First-principles data

formula, symmetry, case, method, remark, result
triclinic Nb2NiS4, P-1, -, WC, -, density of electronic states g(E) within roughly 0.4 eV on either side of the Fermi level 0.673 states/eV per atom
RhPt4Al5, P4/m, -, r2SCAN meta-GGA, -, volume 14.2 Å^3/atom
Ti2MoC3, Pnma, "(001) surface, 9.1 Å film", DFT-LDA, -, density of electronic states g(E) within roughly 0.2 eV on either side of the Fermi level 0.401 states/eV per atom
tetragonal InGa3P4, P-4m2, -, HSE06 hybrid DFT, -, a-axis length 3.931 Å; lattice constant c 11.21 Å
Li2NbO3, C2/m, "V substituting for Nb, 1 in 6", DFT (PBEsol), -, total magnetization of the cell 2 μB
(11-20)-oriented trigonal HgZn2S3 surface, P3m1, film thickness 3.9 Å, HSE06 hybrid DFT, -, mean nearest-neighbour distance 2.297 Å; height difference between the highest and lowest nuclei in the film 2.589 Å; min. internuclear distance 2.257 Å
monoclinic BeCdZn2S4, Cm, -, MS1, doubtful: it includes the strain energy of another functional's geometry, formation energy from the elements -0.78 eV per atom
trigonal Rb2Sb2Al2O7, P-3m1, -, PBE0, -, calculated widest band gap in the vicinity of the Fermi level 5.386 eV; calculated occupied-unoccupied gap 5.386 eV
RuCo3Ni3Zn, Fmm2, -, DFT (PBEsol), -, ρ 9.851 g/cc; mean nearest-neighbour distance 2.469 Å; a-axis length 7.066 Å; lattice parameter b 7.071 Å; lattice constant c 14.02 Å; average distance d_avg from Ni to the 12 nearest atoms 2.493 Å
tetragonal NbWCr2, P4/mmm, "neutral Nb monovacancy (V_Nb), 32 atoms per supercell, pure elements as reference", MACE-MPA-0 (machine-learned potential), -, formation energy E_f 3.55 eV
orthorhombic RbKAuBr4, Pmmm, -, DFT (PBEsol), -, polycrystalline P-wave velocity 2.179 km/s; polycrystalline transverse sound velocity 1.226 km/s; elastic Debye temperature θ_D 124.3 K
Cd2Zn3S3Se2, Imm2, "(100) surface, 6.0 Å film", HSE06 hybrid DFT, -, ionization energy 6.25 eV
Cd4At7Cl, P1, -, r2SCAN meta-GGA, -, average electron effective mass 0.25 m₀
rhombohedral BaSrPdGa, R3m, -, r2SCAN meta-GGA, -, density of electronic states g(E) within roughly 0.2 eV on either side of the Fermi level 1.011 states/eV per atom; mean magnitude of the group velocity on the Fermi surface 3.153 10⁵ m/s
(110)-oriented monoclinic Pb3SSeTe surface, C2/m, film thickness 12.4 Å, r2SCAN meta-GGA, -, ionization energy 4.80 eV
PtPdZn4, C2/m, -, r2SCAN meta-GGA, -, formation energy from the elements -0.44 eV per atom
ScInZnSe3, Cmcm, "(110) surface, 11.2 Å film", HISS, -, calculated bandgap 2.62 eV
monoclinic In2Al3P2As3, Cm, "neutral P monovacancy (V_P) (next to 2 Al and 2 In), 30 atoms per supercell, pure elements as reference", r2SCAN meta-GGA, doubtful, formation energy E_f 3.56 eV
B2 IrAl, Pm-3m, "Sb substituting for Ir, 1 in 16", DFT (PBEsol), -, substitutional energy 4.79 eV
CaAgGe2, P21/m, -, r2SCAN meta-GGA, -, density of electronic states g(E) within roughly 0.2 eV on either side of the Fermi level 0.240 states/eV per atom
triclinic ZrTiSnS6, P1, -, r2SCAN+D3(BJ), -, hole effective mass (harmonic mean over directions) 0.911 m₀
ScAl5N6, P31m, "(10-10) surface, 14.3 Å film", HSE06 hybrid DFT, -, mean nearest-neighbour distance 1.867 Å; height difference between the highest and lowest nuclei in the film 13.01 Å; min. internuclear distance 1.772 Å
(100)-oriented monoclinic RbLiZnO2 surface, C2/m, film thickness 14.3 Å, r2SCAN+D3(BJ), -, electron affinity (EA) 0.77 eV
orthorhombic ZrCoGa2, Cmcm, -, MACE-MPA-0 (machine-learned potential), -, compression modulus 134 GPa
Sc2Ag3, I4/mmm, "neutral N interstitial, 25-atom cell", DFT-LDA, -, density of electronic states g(E) within roughly 0.4 eV on either side of the Fermi level 0.671 states/eV per atom
monoclinic Ga3Al2As3Sb2, C2, "Ge-on-As substitution (Ge_As) (next to 4 Al), site fraction 1/9", DFT (PBEsol), doubtful, substitutional energy 1.36 eV
HfNi6Ge6, P6/mmm, "(10-11) surface, 3.8 Å film", vdW-DF-cx, -, workfunction 4.58 eV
(0001)-oriented trigonal SrAg2S2 surface, P-3m1, film thickness 13.8 Å, HISS+SOC, -, ionization energy 5.32 eV
tetragonal BaSrCd2Cr4O16, P-4m2, -, r2SCAN+rVV10, -, calculated bandgap 2.58 eV
cubic Ti2MoCo, Fm-3m, "vanadium-on-Ti substitution, site fraction 1/16", DFT (PBEsol), -, density of electronic states g(E) within roughly 0.4 eV on either side of the Fermi level 0.873 states/eV per atom
(110)-oriented tetragonal Co4NiAl5 surface, P4/mmm, film thickness 4.0 Å, DFT (PBEsol), -, surface energy σ 2.40 J m-2
(100)-oriented orthorhombic germanium dioxide surface, Pnma, film thickness 9.7 Å, HSE06 hybrid DFT, -, ionization energy 8.16 eV